With r2SCAN+rVV10, we obtain for NiPS3 [R-3] (at 600 K) a lattice thermal conductivity (k_L) of 4.2 W/mK, a monoisotopic lattice thermal conductivity of 4.3 W/mK, a lattice thermal conductivity of a polycrystal with 100 nm grains of 3.2 W/mK, a lattice contribution to the thermal diffusivity of 2.0 mm²/s, a volumetric heat capacity at constant volume of 2.14 MJ/(m³ K) and a C_v-weighted anharmonic phonon linewidth as % of frequency of 2.7.

Calculations on BaGeO6Pt [P312] with r²SCAN yield a mean Ba on-site force constant of 72 N/m, a mean Pt on-site force constant of 750 N/m, a mean Ge on-site force constant of 321 N/m and a mean O on-site force constant of 214 N/m.

With r²SCAN, we obtain for PRhS [Pca2_1] an optical permittivity ε_opt of 15.2, an ε_ion of 2.79, a refractive index of 3.90, a birefringence of 0.018, a reflectance in the transparent region below the gap of 0.350 and a clamped-ion polarisability of 8.96 Å³ per formula unit.

With r²SCAN, we obtain for NiPt3Si4 [P2_1/m] (at 600 K) (remark: metallic, and in good metals electrons carry most of the heat; by r2SCAN, their part is 32 W/(m K) at 300 K; the lattice part leaves out scattering by electrons, so may be too high) an a-axis lattice thermal conductivity of 2.0 W/mK, a κ_L,b of 2.5 W/mK and a lattice thermal conductivity along the c axis of 1.8 W/mK.